* (010) Sr5CaO6 surface [C2/m], 5.4-Å-thick slab: HSE12 calculated band gap 2.39 eV
* (10-11) lead hafnate surface [R-3], 13.9-Å-thick slab: PBEsol ionization potential 5.40 eV
* Au3Cu7Ga4 [P-1], neutral Vac_Cu (next to 1 Au, 6 Cu and 4 Ga), 28-atom host supercell: PBEsol density of states within about 0.4 eV of the Fermi level 0.301 states/eV per atom
* CoIrSi4 [P4/mmm]: r2SCAN density of states within about 0.4 eV of the Fermi level 0.286 states/eV per atom
* TaSn2 [P6222]: r2SCAN lattice constant a 5.367 Å, lattice constant c 7.414 Å, density 11.27 g/cm³, mean distance to the nearest neighbour 2.915 Å, shortest distance between two atoms 2.915 Å
* indium bismuthide [P4/nmm], Li_In, 1/16 substitution: HSE06 density of states within about 0.4 eV of the Fermi level 0.309 states/eV per atom
* TaPt2 [I4/mmm]: r2SCAN density of states within about 0.4 eV of the Fermi level 0.360 states/eV per atom
* In6Ga2PNAs6 [P1]: optPBE-vdW calculated band gap 0.00 eV